First-principles data

Compound  Space group  System  Functional  Remark  Result
wurtzite AlN  P63mc  C on N's site next to Ge on Al's site, charge 0, Cs symmetry, atom: the defect's C, with 1 Ge and 3 Al as neighbours  HSE06 at r2SCAN's lattice  -  largest wavenumber from the one-atom partial Hessian (rest of the lattice frozen) 826 cm-1
h-BN  -  B–N complex (B_{N}–N_{B}), at the measured lattice, charge 0, C1 but nearly Cs symmetry, atom: the defect's B, with 2 N and 1 B as neighbours  DFT (r2SCAN)  -  largest wavenumber from the one-atom partial Hessian (rest of the lattice frozen) 1361 cm-1; Einstein-oscillator wavenumber ν̃_E for one atom vibrating along its second-stiffest axis in an otherwise rigid lattice 995 cm-1; lowest principal Einstein frequency of the atom with the rest of the lattice held fixed 458 cm-1
cubic Sc2O3  Ia-3, cubic  Al–N complex (Al_{Sc}–N_{O}), charge 0, C1 symmetry, atom: the defect's N, with 1 Al, 3 Sc and 2 O as neighbours  HSE06 at r2SCAN's lattice  -  largest wavenumber from the one-atom partial Hessian (rest of the lattice frozen) 565 cm-1
4H-SiC  -  As–Cl complex (As_{Si}–Cl_{C}), 4H polytype, charge 0, Cs symmetry, atom: the defect's Cl, with 3 Si as neighbours  DFT (r2SCAN)  -  largest wavenumber from the one-atom partial Hessian (rest of the lattice frozen) 307 cm-1; Einstein-oscillator wavenumber ν̃_E for one atom vibrating along its second-stiffest axis in an otherwise rigid lattice 300 cm-1; lowest principal Einstein frequency of the atom with the rest of the lattice held fixed 243 cm-1
α-Al2O3  R-3c  N on O's site next to Si on Al's site, charge +1, C1 symmetry, atom: the defect's N, with 1 Si and 3 Al as neighbours  PBEsol at r2SCAN's lattice  -  largest wavenumber from the one-atom partial Hessian (rest of the lattice frozen) 727 cm-1
sinoite (Si2N2O)  -  Al–vacancy complex (Al_{Si}–V_{O}), charge -1, C1 symmetry, atom: the defect's Al, with 3 N as neighbours  DFT (r2SCAN)  -  largest wavenumber from the one-atom partial Hessian (rest of the lattice frozen) 484 cm-1; Einstein-oscillator wavenumber ν̃_E for one atom vibrating along its second-stiffest axis in an otherwise rigid lattice 459 cm-1; lowest principal Einstein frequency of the atom with the rest of the lattice held fixed 391 cm-1
monoclinic ZrO2  P21/c  Sc on Zr's site next to Si on Zr's site, charge -1, C1 symmetry, atom: the defect's Si, with 4 O as neighbours  DFT (r2SCAN)  -  largest wavenumber from the one-atom partial Hessian (rest of the lattice frozen) 637 cm-1; Einstein-oscillator wavenumber ν̃_E for one atom vibrating along its second-stiffest axis in an otherwise rigid lattice 628 cm-1; lowest principal Einstein frequency of the atom with the rest of the lattice held fixed 521 cm-1
zinc-blende ZnSe  F-43m, cubic  Li–H complex (Li_{Zn}–H_{i}), charge 0, C3v symmetry, atom: the defect's Li, with 1 H and 3 Se as neighbours  DFT (r2SCAN)  the cell may be too small  largest wavenumber from the one-atom partial Hessian (rest of the lattice frozen) 445 cm-1; Einstein-oscillator wavenumber ν̃_E for one atom vibrating along its second-stiffest axis in an otherwise rigid lattice 444 cm-1; lowest principal Einstein frequency of the atom with the rest of the lattice held fixed 148 cm-1
2H-WSe2  -  O–O complex (O_{Se}–O_{Se}), 2H polytype, at the measured lattice, charge 0, D3h symmetry, atom: one of the defect's two O, with 3 W and 1 O as neighbours  DFT (r2SCAN)  -  largest wavenumber from the one-atom partial Hessian (rest of the lattice frozen) 582 cm-1; Einstein-oscillator wavenumber ν̃_E for one atom vibrating along its second-stiffest axis in an otherwise rigid lattice 462 cm-1; lowest principal Einstein frequency of the atom with the rest of the lattice held fixed 460 cm-1
rhombohedral LaAlO3  R-3c, rhombohedral  N–Si complex (N_{O}–Si_{Al}), charge +1, C1 symmetry, atom: the defect's N, with 1 Si, 1 Al and 3 La as neighbours  DFT (r2SCAN)  -  largest wavenumber from the one-atom partial Hessian (rest of the lattice frozen) 653 cm-1; Einstein-oscillator wavenumber ν̃_E for one atom vibrating along its second-stiffest axis in an otherwise rigid lattice 475 cm-1; lowest principal Einstein frequency of the atom with the rest of the lattice held fixed 394 cm-1
wurtzite GaN  P63mc  B on Ga's site next to interstitial N, charge +2, Cs symmetry, atom: the defect's B, with 3 N as neighbours  DFT (r2SCAN)  -  largest wavenumber from the one-atom partial Hessian (rest of the lattice frozen) 1031 cm-1; Einstein-oscillator wavenumber ν̃_E for one atom vibrating along its second-stiffest axis in an otherwise rigid lattice 946 cm-1; lowest principal Einstein frequency of the atom with the rest of the lattice held fixed 641 cm-1
C  Fd-3m  Ge on C's site next to O on C's site, charge -2, Cs symmetry, atom: the defect's O, with 1 C and 1 Ge as neighbours  DFT (r2SCAN)  -  largest wavenumber from the one-atom partial Hessian (rest of the lattice frozen) 1335 cm-1; Einstein-oscillator wavenumber ν̃_E for one atom vibrating along its second-stiffest axis in an otherwise rigid lattice 697 cm-1; lowest principal Einstein frequency of the atom with the rest of the lattice held fixed 324 cm-1